compound & space group & functional & result \\
\hline
La6SbAs3Te2 & C2/m & r²SCAN+rVV10 & principal component of the electric field gradient at the antimony site 1.57 ×10²¹ V/m²; Sb quadrupolar asymmetry parameter η$_{Q}$ 0.05; magnitude of the Sb quadrupole coupling constant 20.6 MHz; Sb NQR frequency ν$_{NQR}$ (highest line) 6.18 MHz; principal component of the electric field gradient at the tellurium site -1.27 ×10²¹ V/m²; Te quadrupolar asymmetry parameter η$_{Q}$ 0.67 \\
C$_{9}$H$_{8}$N$_{2}$S & P4$_{3}$ & r²SCAN+rVV10 & principal component of the electric field gradient at the sulfur site 17.1 ×10²¹ V/m²; S quadrupolar asymmetry parameter η$_{Q}$ 0.75; magnitude of the S quadrupole coupling constant 28.6 MHz; S NQR frequency ν$_{NQR}$ (highest line) 15.6 MHz \\
RbKFe2Cl8 & C2/m & r²SCAN+U+rVV10 & principal component of the electric field gradient at the rubidium site -4.38 ×10²¹ V/m²; Rb quadrupolar asymmetry parameter η$_{Q}$ 0.57; magnitude of the Rb quadrupole coupling constant 14.1 MHz; Rb NQR frequency ν$_{NQR}$ (highest line) 7.43 MHz; principal component of the electric field gradient at the potassium site -1.77 ×10²¹ V/m²; K quadrupolar asymmetry parameter η$_{Q}$ 0.39 \\
GdYAg2O4 & P-3m1 & r2SCAN & principal component of the electric field gradient at the silver site -20.8 ×10²¹ V/m²; Ag quadrupolar asymmetry parameter η$_{Q}$ 0.00; principal component of the electric field gradient at the gadolinium site 22.6 ×10²¹ V/m²; Gd quadrupolar asymmetry parameter η$_{Q}$ 0.00; magnitude of the Gd quadrupole coupling constant 694 MHz; Gd NQR frequency ν$_{NQR}$ (highest line) 347 MHz \\
Ti$_{2}$IrPd & P4/mmm & r2SCAN & principal component of the electric field gradient at the titanium site 0.16 ×10²¹ V/m²; Ti quadrupolar asymmetry parameter η$_{Q}$ 0.00; magnitude of the Ti quadrupole coupling constant 0.939 MHz; Ti NQR frequency ν$_{NQR}$ (highest line) 0.201 MHz; principal component of the electric field gradient at the palladium site 1.67 ×10²¹ V/m²; Pd quadrupolar asymmetry parameter η$_{Q}$ 0.00 \\
C10H16ClCuN4S2 & C2/c & r²SCAN+rVV10 & principal component of the electric field gradient at the copper site 8.93 ×10²¹ V/m²; Cu quadrupolar asymmetry parameter η$_{Q}$ 0.28; magnitude of the Cu quadrupole coupling constant 47.5 MHz; Cu NQR frequency ν$_{NQR}$ (highest line) 24.1 MHz; principal component of the electric field gradient at the sulfur site 21.9 ×10²¹ V/m²; S quadrupolar asymmetry parameter η$_{Q}$ 0.47 \\
orthorhombic DyAlO$_{3}$ & - & r2SCAN & principal component of the electric field gradient at the aluminum site 0.36 ×10²¹ V/m²; Al quadrupolar asymmetry parameter η$_{Q}$ 0.48; magnitude of the Al quadrupole coupling constant 1.27 MHz; Al NQR frequency ν$_{NQR}$ (highest line) 0.366 MHz \\
KGe & I4$_{1}$/acd & r2SCAN & principal component of the electric field gradient at the germanium site -3.04 ×10²¹ V/m²; Ge quadrupolar asymmetry parameter η$_{Q}$ 0.70; magnitude of the Ge quadrupole coupling constant 14.4 MHz; Ge NQR frequency ν$_{NQR}$ (highest line) 2.30 MHz \\
RbIrO$_{4}$ & C2/c & r2SCAN & principal component of the electric field gradient at the rubidium site 3.32 ×10²¹ V/m²; Rb quadrupolar asymmetry parameter η$_{Q}$ 0.30; magnitude of the Rb quadrupole coupling constant 10.7 MHz; Rb NQR frequency ν$_{NQR}$ (highest line) 5.44 MHz \\
LuPb$_{3}$ & Pm$\bar{3}$m & r2SCAN & principal component of the electric field gradient at the lutetium site 0.00 ×10²¹ V/m²; principal component of the electric field gradient at the lead site 34.3 ×10²¹ V/m²; Pb quadrupolar asymmetry parameter η$_{Q}$ 0.00 \\
V$_{4}$GaAsN$_{2}$ & P$\bar{6}$m2 & r2SCAN & principal component of the electric field gradient at the gallium site -14.5 ×10²¹ V/m²; Ga quadrupolar asymmetry parameter η$_{Q}$ 0.00; magnitude of the Ga quadrupole coupling constant 60.1 MHz; Ga NQR frequency ν$_{NQR}$ (highest line) 30.1 MHz; principal component of the electric field gradient at the arsenic site -11.9 ×10²¹ V/m²; As quadrupolar asymmetry parameter η$_{Q}$ 0.00 \\
Rb$_{2}$BeBr$_{4}$ & P2$_{1}$/m & r²SCAN+rVV10 & principal component of the electric field gradient at the beryllium site 0.095 ×10²¹ V/m²; Be quadrupolar asymmetry parameter η$_{Q}$ 0.39; magnitude of the Be quadrupole coupling constant 0.122 MHz; Be NQR frequency ν$_{NQR}$ (highest line) 0.063 MHz \\
CaIrTeO$_{6}$ & P$\bar{3}$1c & r2SCAN & principal component of the electric field gradient at the calcium site -1.43 ×10²¹ V/m²; Ca quadrupolar asymmetry parameter η$_{Q}$ 0.78; magnitude of the Ca quadrupole coupling constant 1.41 MHz; Ca NQR frequency ν$_{NQR}$ (highest line) 0.283 MHz; principal component of the electric field gradient at the tellurium site 10.1 ×10²¹ V/m²; Te quadrupolar asymmetry parameter η$_{Q}$ 0.08 \\
ScMgCu & P$\bar{6}$2m & r2SCAN & principal component of the electric field gradient at the scandium site 1.49 ×10²¹ V/m²; Sc quadrupolar asymmetry parameter η$_{Q}$ 0.12; magnitude of the Sc quadrupole coupling constant 7.93 MHz; Sc NQR frequency ν$_{NQR}$ (highest line) 1.70 MHz; principal component of the electric field gradient at the magnesium site 0.32 ×10²¹ V/m²; Mg quadrupolar asymmetry parameter η$_{Q}$ 0.64 \\
Sr$_{2}$Mg$_{4}$AgAu$_{3}$ & P$\bar{4}$m2 & r2SCAN & principal component of the electric field gradient at the strontium site 1.18 ×10²¹ V/m²; Sr quadrupolar asymmetry parameter η$_{Q}$ 0.18; magnitude of the Sr quadrupole coupling constant 8.72 MHz; Sr NQR frequency ν$_{NQR}$ (highest line) 1.45 MHz; principal component of the electric field gradient at the silver site 4.35 ×10²¹ V/m²; Ag quadrupolar asymmetry parameter η$_{Q}$ 0.00 \\
Sr$_{2}$CaGa & P4/mmm & r2SCAN & principal component of the electric field gradient at the strontium site 0.46 ×10²¹ V/m²; Sr quadrupolar asymmetry parameter η$_{Q}$ 0.00; magnitude of the Sr quadrupole coupling constant 3.42 MHz; Sr NQR frequency ν$_{NQR}$ (highest line) 0.571 MHz; principal component of the electric field gradient at the calcium site 0.48 ×10²¹ V/m²; Ca quadrupolar asymmetry parameter η$_{Q}$ 0.00 \\
Ca$_{6}$FeN$_{5}$ & P6$_{3}$/mcm & r2SCAN & principal component of the electric field gradient at the calcium site 3.86 ×10²¹ V/m²; Ca quadrupolar asymmetry parameter η$_{Q}$ 0.20; magnitude of the Ca quadrupole coupling constant 3.81 MHz; Ca NQR frequency ν$_{NQR}$ (highest line) 0.814 MHz; principal component of the electric field gradient at the iron site -7.29 ×10²¹ V/m²; Fe quadrupolar asymmetry parameter η$_{Q}$ 0.29 \\
Nb2Mo4Si5 & Ibam & r2SCAN & principal component of the electric field gradient at the niobium site 2.04 ×10²¹ V/m²; Nb quadrupolar asymmetry parameter η$_{Q}$ 0.33; magnitude of the Nb quadrupole coupling constant 15.8 MHz; Nb NQR frequency ν$_{NQR}$ (highest line) 2.61 MHz \\
ZrTiZn$_{17}$ & R3m & r2SCAN & principal component of the electric field gradient at the zirconium site 1.94 ×10²¹ V/m²; Zr quadrupolar asymmetry parameter η$_{Q}$ 0.00; magnitude of the Zr quadrupole coupling constant 8.27 MHz; Zr NQR frequency ν$_{NQR}$ (highest line) 2.48 MHz; principal component of the electric field gradient at the titanium site 1.33 ×10²¹ V/m²; Ti quadrupolar asymmetry parameter η$_{Q}$ 0.00 \\
SrPd2Sn2 & I4/mmm & r2SCAN & principal component of the electric field gradient at the strontium site -1.92 ×10²¹ V/m²; Sr quadrupolar asymmetry parameter η$_{Q}$ 0.00; magnitude of the Sr quadrupole coupling constant 14.2 MHz; Sr NQR frequency ν$_{NQR}$ (highest line) 2.37 MHz; principal component of the electric field gradient at the palladium site 1.84 ×10²¹ V/m²; Pd quadrupolar asymmetry parameter η$_{Q}$ 0.00 \\
Y$_{3}$SeO$_{7}$ & C222$_{1}$ & r2SCAN & principal component of the electric field gradient at the selenium site 10.3 ×10²¹ V/m²; Se quadrupolar asymmetry parameter η$_{Q}$ 0.32 \\
Cu2CdSnSe2S2 & Fmm2 & r2SCAN & principal component of the electric field gradient at the tin site 2.07 ×10²¹ V/m²; Sn quadrupolar asymmetry parameter η$_{Q}$ 0.19; principal component of the electric field gradient at the selenium site 25.4 ×10²¹ V/m²; Se quadrupolar asymmetry parameter η$_{Q}$ 0.43; principal component of the electric field gradient at the sulfur site 9.81 ×10²¹ V/m²; S quadrupolar asymmetry parameter η$_{Q}$ 0.06 \\
Sc$_{2}$WRh$_{5}$B$_{2}$ & P4/mbm & r2SCAN & principal component of the electric field gradient at the boron site -0.36 ×10²¹ V/m²; B quadrupolar asymmetry parameter η$_{Q}$ 0.47; magnitude of the B quadrupole coupling constant 0.354 MHz; B NQR frequency ν$_{NQR}$ (highest line) 0.183 MHz \\
Ac2NI2Cl & Ibam & r²SCAN+rVV10 & principal component of the electric field gradient at the actinium site 17.7 ×10²¹ V/m²; Ac quadrupolar asymmetry parameter η$_{Q}$ 0.38; principal component of the electric field gradient at the nitrogen site -0.60 ×10²¹ V/m²; N quadrupolar asymmetry parameter η$_{Q}$ 0.06; magnitude of the N quadrupole coupling constant 0.295 MHz; N NQR frequency ν$_{NQR}$ (highest line) 0.225 MHz \\
Sr$_{2}$Ag$_{3}$Zn$_{4}$In & P$\bar{4}$m2 & r2SCAN & principal component of the electric field gradient at the strontium site 1.79 ×10²¹ V/m²; Sr quadrupolar asymmetry parameter η$_{Q}$ 0.30; magnitude of the Sr quadrupole coupling constant 13.2 MHz; Sr NQR frequency ν$_{NQR}$ (highest line) 2.18 MHz; principal component of the electric field gradient at the indium site -6.11 ×10²¹ V/m²; In quadrupolar asymmetry parameter η$_{Q}$ 0.00 \\
SrMg$_{2}$AuGa & I4mm & r2SCAN & principal component of the electric field gradient at the strontium site 4.33 ×10²¹ V/m²; Sr quadrupolar asymmetry parameter η$_{Q}$ 0.00; magnitude of the Sr quadrupole coupling constant 31.9 MHz; Sr NQR frequency ν$_{NQR}$ (highest line) 5.32 MHz; principal component of the electric field gradient at the magnesium site 0.24 ×10²¹ V/m²; Mg quadrupolar asymmetry parameter η$_{Q}$ 0.04 \\
ordered Ba$_{0.5}$Ca$_{0.5}$Ga & Pnma & r2SCAN & principal component of the electric field gradient at the barium site 6.41 ×10²¹ V/m²; Ba quadrupolar asymmetry parameter η$_{Q}$ 0.69; magnitude of the Ba quadrupole coupling constant 36.6 MHz; Ba NQR frequency ν$_{NQR}$ (highest line) 19.7 MHz; principal component of the electric field gradient at the calcium site 3.25 ×10²¹ V/m²; Ca quadrupolar asymmetry parameter η$_{Q}$ 0.75 \\
KYMo$_{2}$O$_{8}$ & Pbcn & r2SCAN & principal component of the electric field gradient at the molybdenum site -8.68 ×10²¹ V/m²; Mo quadrupolar asymmetry parameter η$_{Q}$ 0.39; magnitude of the Mo quadrupole coupling constant 4.62 MHz; Mo NQR frequency ν$_{NQR}$ (highest line) 1.35 MHz \\
SrAgZn3 & Cmcm & r2SCAN & principal component of the electric field gradient at the strontium site -1.46 ×10²¹ V/m²; Sr quadrupolar asymmetry parameter η$_{Q}$ 0.04; magnitude of the Sr quadrupole coupling constant 10.7 MHz; Sr NQR frequency ν$_{NQR}$ (highest line) 1.79 MHz; principal component of the electric field gradient at the silver site 2.71 ×10²¹ V/m²; Ag quadrupolar asymmetry parameter η$_{Q}$ 0.12 \\
TlAg$_{2}$AsS$_{4}$ & I222 & r2SCAN & principal component of the electric field gradient at the thallium site 0.49 ×10²¹ V/m²; Tl quadrupolar asymmetry parameter η$_{Q}$ 0.57; principal component of the electric field gradient at the silver site -12.6 ×10²¹ V/m²; Ag quadrupolar asymmetry parameter η$_{Q}$ 0.41; principal component of the electric field gradient at the arsenic site -0.81 ×10²¹ V/m²; As quadrupolar asymmetry parameter η$_{Q}$ 0.24 \\
Cs$_{5}$Ti$_{2}$S$_{6}$ & C2/c & r²SCAN+rVV10 & principal component of the electric field gradient at the titanium site -2.58 ×10²¹ V/m²; Ti quadrupolar asymmetry parameter η$_{Q}$ 0.24; magnitude of the Ti quadrupole coupling constant 15.4 MHz; Ti NQR frequency ν$_{NQR}$ (highest line) 3.28 MHz \\
LaRu2PdGa4 & R-3m & r2SCAN & principal component of the electric field gradient at the lanthanum site 1.45 ×10²¹ V/m²; La quadrupolar asymmetry parameter η$_{Q}$ 0.00; magnitude of the La quadrupole coupling constant 7.23 MHz; La NQR frequency ν$_{NQR}$ (highest line) 1.55 MHz; principal component of the electric field gradient at the ruthenium site 0.59 ×10²¹ V/m²; Ru quadrupolar asymmetry parameter η$_{Q}$ 0.00 \\